First-principles data

Calculations on AgV2F12 [P-1] with r2SCAN+rVV10 yield an energy above hull of 0.0 meV/atom, a cohesive energy of 4.21 eV/atom and a density of 3.79 g/cm³.

With r²SCAN, we obtain for lanthanum titanium oxynitride [#24] an energy above hull of 0.0 meV/atom, a cohesive energy of 6.81 eV/atom and a density of 6.29 g/cm³.

Calculations on the silver copper vanadium oxide AgCuVO4 [#62] with r²SCAN yield an energy above hull of 11 meV/atom, a cohesive energy of 4.79 eV/atom and a density of 5.70 g/cm³.